Computed values

According to PBE+D4, low cristobalite (SiO$_{2}$) (+2% [110] uniaxial strain) has a calculated band gap of 5.38 eV. Experimentally, unstrained SiO2 (quartz, P3121) has a band gap of 9.0 eV (approximate).